Computed values

At the MACE-MPA-0 (machine-learned potential) level, Cd2Zn3Te5 (I-4m2) (+3.6% shear strain between [100] and [001]) shows an E$_{strain}$ of 2.909 meV/atom and a shear stress of 0.799 GPa. At the PBEsol level, CsRbLiRhBr$_{6}$ (P3m1, #156) (+3% biaxial strain in the (11-20) plane) (remark: without LO-TO splitting) shows a top zone-centre optical mode of 273 cm^-1. At the PBEsol+U level, GdCo$_{2}$IrPt$_{2}$ (Imma, #74) shows a calculated E$_{g}$ of 0.00 eV. According to PBEsol, LaPtNiZn (R3m, #160) has an ab-plane ρ × λ of 12.91 10⁻¹⁶ Ω m² and a ρλ figure of merit for c-axis transport of 22.38 10⁻¹⁶ Ω m². At the HSE06+D3(BJ) level, ordered Hf$_{0.25}$Zr$_{0.75}$S$_{0.25}$Se$_{1.75}$ (P3m1, #156) shows a calculated E$_{g}$ of 0.67 eV. At the r2SCAN level, SrLiSb (P$\bar{6}$m2, #187) shows a calculated E$_{g}$ of 0.68 eV. At the PBEsol level, Nb2TaIr (P42/mmc) shows an electronic density of states near the Fermi level (within about 0.2 eV) of 0.615 states/eV per atom, a G$_{Hill}$ of 116.0 GPa, a Young's modulus (Voigt–Reuss–Hill average) of 300.9 GPa, an elastic constant C$_{11}$ of 470.3 GPa, an elastic constant C$_{12}$ of 137.8 GPa and an elastic constant C$_{13}$ of 131.3 GPa. At the r2SCAN level, AgPO$_{3}$ (C2/m, #12) shows a calculated E$_{g}$ of 1.14 eV. At the PBEsol level, CoIrGe$_{2}$ (Pmn2$_{1}$, #31) (-2% uniaxial strain along [010]) shows a lowest q = 0 optical phonon frequency ν$_{opt}$ (minus sign if imaginary) of 72.72 cm^-1. At the GAM level, Na$_{2}$AgNbO$_{4}$ (I$\bar{4}$2m, #121) (remark: without LO-TO splitting) shows a top zone-centre optical mode of 769 cm^-1. At the r2SCAN level, InGa$_{2}$Al$_{3}$As$_{6}$ (P3m1, #156) (+4.5% biaxial strain in the (0001) plane, other dimensions held) (remark: without LO-TO splitting) shows a top zone-centre optical mode of 358 cm^-1. According to r2SCAN, Ga$_{2}$BiSbS$_{4}$ (P2, #3) has an average nearest-neighbor distance around Bi (CN = 2) of 2.771 Å and an average nearest-neighbor distance around Sb (CN = 2) of 2.726 Å.